HSE06-D3(BJ)//r2SCAN+rVV10 run on methyl-functionalized amorphous SiO2 representing SiOCH (Si-CH3 density 2.8 nm⁻², OH density 1.4 nm⁻²) after the surface reaction O-H* + MoF6 → O-MoF5* + HF, reaction MoF5* + H2 → MoHF4* + HF, supercell area of 1.45 nm² (remark: not checked against measurements; one patch of a glass that a learned potential made; the slab may have a lower form) finished: activation energy from the adsorbed state = 1.62 eV, ETS − E(separated reactants) = 1.50 eV, reaction energy with the products still adsorbed, referenced to the separated reactants = 0.63 eV, reaction energy to the fully separated products, referenced to the separated reactants = 0.99 eV, desorption energy of the gaseous by-product = 0.36 eV
RPBE//r2SCAN+rVV10 run on Si(110) surface with H termination, reaction Si2H6(g) + H* → SiH3* + SiH4(g) (exchange with a surface group; the molecule's Si atom gives one of its own H atoms to the leaving group, and takes the surface's) at a surface Si atom, surface supercell of 1.25 nm² (remark: not checked against measurements) finished: activation barrier relative to the adsorbed state = 1.75 eV, saddle-point energy relative to the separated reactants = 1.87 eV, reverse barrier height with respect to the products in their adsorbed state = 1.69 eV, overall energy barrier including desorption (largest rise from any state to a later one) = 1.87 eV